Calculated properties

β-Si3N4(0001) surface terminated with 6.0 NH2 and 6.0 NH per nm², band of the wag of NH2 bonded to Hf and Si (mixed with the twist of NH2 bonded to Hf and Si; the highest in wavenumber of 3 such; one mode per cell) at the reacting site before the step N-HfCl3* + NH3 → N-HfCl2(NH2)* + HCl (earlier: HfCl4 binds at N-H and loses Cl as HCl), cell area 1.5 nm² by rev-vdW-DF2 (remark: such values missed their lab check in r2SCAN+rVV10) => band position (harmonic approximation) 925 1/cm
amorphous SiO2 with a surface OH density of 4.1 nm⁻², gain peak (mostly the O-H stretch of hydrogen-bonded OH bonded to Si; the lower in wavenumber of 2 such) in the infrared difference spectrum (after less before, reacting groups only, field normal to the surface, 20 cm-1 line width) of the step O-SiHCl2* + H2O → O-SiHCl(OH)* + HCl (earlier: SiHCl3 binds at O-H and loses Cl as HCl), cell area 1.5 nm² by r²SCAN+rVV10 (remark: such values missed their lab check in r2SCAN+rVV10; one small patch, and a learned potential made the glass; the product may have lower forms) => band position (harmonic approximation) 3212 1/cm
diamond cubic Si, Fe-H pair (Fe_{i}–H_{i}), charge +2, Cs symmetry, local vibrational mode: the only one found about its light atoms, an asymmetric Si-H-Si stretch by HSE06 at r²SCAN's lattice (remark: further local modes may be missing; rough, as the stretch pulls hard on its neighbours) => ω_harm (64-site cell, 1 k-point) 2067 1/cm
polar orthorhombic HfO2 (space group #29), N-H pair (N_{O}–H_{i}), charge -2, at a 4-fold site of O, C1 symmetry, local vibrational mode: the 2nd highest of 3 by PBEsol at r²SCAN's lattice => harmonic wavenumber ν̃ 1253 1/cm